{"formula": "a-Hf₁₆.₆₇Si₁₆.₆₇O₆₆.₆₇", "case": "Fe-for-Si substitution, averaged over sites", "xc": "HSE", "remark": "this method failed its lab check; a learned potential made the glass", "transition level ε(-2/-3) measured from the VBM [eV]": 5.66, "transition level ε(-2/-3) measured down from the CBM [eV]": 0.28, "transition level ε(+1/-1) measured from the VBM [eV]": 1.27, "transition level ε(+1/-1) measured down from the CBM [eV]": 4.67}
{"formula": "a-Ge₂₇Sb₂₉Te₃₆Se₈", "xc": "r²SCAN with HSE06's shift", "remark": "a learned potential made the glass", "refractive index at a wavelength of 1550 nm": 5.063}